DFT (r2SCAN) run on CaIn₂Ir [Cmcm, orthorhombic] finished: shear modulus = 28.0 GPa, E = 74.9 GPa, Poisson ratio = 0.34, mass per unit volume = 8.58 g/cc, bulk modulus −V(∂P/∂V) = 75.6 GPa, A^U = 2.9
r2SCAN+rVV10 run on C12H14N2O [P21] finished: shear modulus = 5.5 GPa, E = 14.3 GPa, Poisson ratio = 0.30, mass per unit volume = 1.29 g/cc, bulk modulus −V(∂P/∂V) = 12.0 GPa, A^U = 0.73
DFT (r2SCAN) run on OS₂Tm₂ [P2₁/c, monoclinic] finished: shear modulus = 50.6 GPa, E = 131 GPa, Poisson ratio = 0.29, mass per unit volume = 7.57 g/cc, bulk modulus −V(∂P/∂V) = 103 GPa, A^U = 0.25
DFT (r2SCAN) run on Ge₂NSc₂Ti₂ [I4/mmm, tetragonal] finished: shear modulus = 68.2 GPa, E = 173 GPa, Poisson ratio = 0.27, mass per unit volume = 4.98 g/cc, bulk modulus −V(∂P/∂V) = 124 GPa, A^U = 0.22
r2SCAN+rVV10 run on C₃₀H₂₄CoN₄O₈ [P1̄, triclinic] finished: shear modulus = 8.7 GPa, E = 22.8 GPa, Poisson ratio = 0.31, mass per unit volume = 1.65 g/cc, bulk modulus −V(∂P/∂V) = 14.0 GPa, A^U = 9.6
DFT (r2SCAN) run on La₂Pt₃ [Immm, orthorhombic] finished: shear modulus = 26.6 GPa, E = 73.7 GPa, Poisson ratio = 0.39, mass per unit volume = 12.4 g/cc, bulk modulus −V(∂P/∂V) = 108 GPa, A^U = 0.50
DFT (r2SCAN) run on Ba₂N₄RbRe [P2₁, monoclinic] finished: shear modulus = 18.6 GPa, E = 49.7 GPa, Poisson ratio = 0.34, mass per unit volume = 6.05 g/cc, bulk modulus −V(∂P/∂V) = 50.3 GPa, A^U = 1.3
DFT (r2SCAN) run on O₄PtRh [P2/m, monoclinic] finished: shear modulus = 97.3 GPa, E = 256 GPa, Poisson ratio = 0.31, mass per unit volume = 9.48 g/cc, bulk modulus −V(∂P/∂V) = 222 GPa, A^U = 2.5
DFT (r2SCAN) run on Al₂IrRh [P4/mmm, tetragonal] finished: shear modulus = 120 GPa, E = 308 GPa, Poisson ratio = 0.28, mass per unit volume = 10.9 g/cc, bulk modulus −V(∂P/∂V) = 234 GPa, A^U = 0.08
DFT (r2SCAN) run on BInIr₃ [R3̄m, rhombohedral] finished: shear modulus = 92.1 GPa, E = 243 GPa, Poisson ratio = 0.32, mass per unit volume = 16.2 g/cc, bulk modulus −V(∂P/∂V) = 221 GPa, A^U = 0.68
r2SCAN+U+rVV10 run on Cs2FeCl4 [I4/mmm] finished: shear modulus = 7.6 GPa, E = 20.5 GPa, Poisson ratio = 0.35, mass per unit volume = 3.59 g/cc, bulk modulus −V(∂P/∂V) = 23.2 GPa, A^U = 5.9
DFT (r2SCAN) run on B₂Ru₃Sm [P6/mmm, hexagonal] finished: shear modulus = 110 GPa, E = 286 GPa, Poisson ratio = 0.30, mass per unit volume = 9.93 g/cc, bulk modulus −V(∂P/∂V) = 233 GPa, A^U = 0.06
DFT (r2SCAN) run on Y2InAl [P4/mmm] finished: shear modulus = 29.4 GPa, E = 76.4 GPa, Poisson ratio = 0.30, mass per unit volume = 5.32 g/cc, bulk modulus −V(∂P/∂V) = 63.7 GPa, A^U = 4.6
DFT (r2SCAN) run on Ir₃La₂Ru [P6₃/mmc, hexagonal] finished: shear modulus = 57.7 GPa, E = 156 GPa, Poisson ratio = 0.35, mass per unit volume = 13.9 g/cc, bulk modulus −V(∂P/∂V) = 177 GPa, A^U = 0.40
DFT (r2SCAN) run on BiCa₂Pd₂ [Immm, orthorhombic] finished: shear modulus = 21.1 GPa, E = 57.3 GPa, Poisson ratio = 0.36, mass per unit volume = 7.09 g/cc, bulk modulus −V(∂P/∂V) = 64.3 GPa, A^U = 2.0
DFT (r2SCAN) run on FeGeMnV [F4̄3m, cubic] finished: shear modulus = 146 GPa, E = 369 GPa, Poisson ratio = 0.26, mass per unit volume = 8.52 g/cc, bulk modulus −V(∂P/∂V) = 258 GPa, A^U = 0.00
DFT (r2SCAN) run on orthorhombic lutetium molybdate finished: shear modulus = 19.1 GPa, E = 47.7 GPa, Poisson ratio = 0.25, mass per unit volume = 4.06 g/cc, bulk modulus −V(∂P/∂V) = 27.7 GPa, A^U = 1.1
r2SCAN+U run on FeMg₇O₁₆Si₄ [P1̄, triclinic] finished: shear modulus = 79.7 GPa, E = 199 GPa, Poisson ratio = 0.25, mass per unit volume = 3.38 g/cc, bulk modulus −V(∂P/∂V) = 130 GPa, A^U = 0.21
r2SCAN+U run on CsNiPdF5 [Imma] finished: shear modulus = 16.5 GPa, E = 44.6 GPa, Poisson ratio = 0.35, mass per unit volume = 5.07 g/cc, bulk modulus −V(∂P/∂V) = 41.6 GPa, A^U = 4.2
r2SCAN+rVV10 run on C₂₂H₃₂S₄ [P1̄, triclinic] finished: shear modulus = 5.1 GPa, E = 13.5 GPa, Poisson ratio = 0.32, mass per unit volume = 1.39 g/cc, bulk modulus −V(∂P/∂V) = 11.4 GPa, A^U = 6.2
r2SCAN+rVV10 run on CuHgInTe₃ [Cm, monoclinic] finished: shear modulus = 18.2 GPa, E = 48.5 GPa, Poisson ratio = 0.33, mass per unit volume = 6.72 g/cc, bulk modulus −V(∂P/∂V) = 48.4 GPa, A^U = 0.94
r2SCAN+rVV10 run on La₅P₄Se [Immm, orthorhombic] finished: shear modulus = 47.2 GPa, E = 118 GPa, Poisson ratio = 0.25, mass per unit volume = 5.38 g/cc, bulk modulus −V(∂P/∂V) = 78.4 GPa, A^U = 0.87
DFT (r2SCAN) run on AgCuMgY [F4̄3m, cubic] finished: shear modulus = 18.2 GPa, E = 50.3 GPa, Poisson ratio = 0.39, mass per unit volume = 6.00 g/cc, bulk modulus −V(∂P/∂V) = 73.3 GPa, A^U = 0.01
DFT (r2SCAN) run on In₃ScY₂ [P4/mmm, tetragonal] finished: shear modulus = 25.6 GPa, E = 67.8 GPa, Poisson ratio = 0.32, mass per unit volume = 6.26 g/cc, bulk modulus −V(∂P/∂V) = 63.9 GPa, A^U = 5.4
r2SCAN+rVV10 run on SrLaAsTe [R3m] finished: shear modulus = 31.5 GPa, E = 78.2 GPa, Poisson ratio = 0.24, mass per unit volume = 5.39 g/cc, bulk modulus −V(∂P/∂V) = 50.2 GPa, A^U = 0.72
DFT (r2SCAN) run on Ga₂MnPd₉ [P4/mmm, tetragonal] finished: shear modulus = 45.0 GPa, E = 124 GPa, Poisson ratio = 0.38, mass per unit volume = 10.8 g/cc, bulk modulus −V(∂P/∂V) = 171 GPa, A^U = 2.3
DFT (r2SCAN) run on MnZnZr₂ [P4/mmm, tetragonal] finished: shear modulus = 40.7 GPa, E = 107 GPa, Poisson ratio = 0.31, mass per unit volume = 6.75 g/cc, bulk modulus −V(∂P/∂V) = 92.4 GPa, A^U = 1.4
DFT (r2SCAN) run on Al₅CrLa [P4/mmm, tetragonal] finished: shear modulus = 52.1 GPa, E = 126 GPa, Poisson ratio = 0.21, mass per unit volume = 3.82 g/cc, bulk modulus −V(∂P/∂V) = 70.7 GPa, A^U = 0.29
DFT (r2SCAN) run on Ge₄MgRu [I4/mcm, tetragonal] finished: shear modulus = 75.1 GPa, E = 178 GPa, Poisson ratio = 0.18, mass per unit volume = 6.80 g/cc, bulk modulus −V(∂P/∂V) = 90.3 GPa, A^U = 0.24
DFT (r2SCAN) run on Cd₂ClP₃ [C2/c, monoclinic] finished: shear modulus = 25.3 GPa, E = 64.9 GPa, Poisson ratio = 0.28, mass per unit volume = 4.32 g/cc, bulk modulus −V(∂P/∂V) = 48.0 GPa, A^U = 0.46
DFT (r2SCAN) run on O₆RbSV [P2₁2₁2₁, orthorhombic] finished: shear modulus = 10.8 GPa, E = 28.5 GPa, Poisson ratio = 0.33, mass per unit volume = 3.25 g/cc, bulk modulus −V(∂P/∂V) = 26.5 GPa, A^U = 2.3
DFT (r2SCAN) run on Co₂NbPt [P4/mmm, tetragonal] finished: shear modulus = 140 GPa, E = 352 GPa, Poisson ratio = 0.26, mass per unit volume = 12.8 g/cc, bulk modulus −V(∂P/∂V) = 244 GPa, A^U = 0.32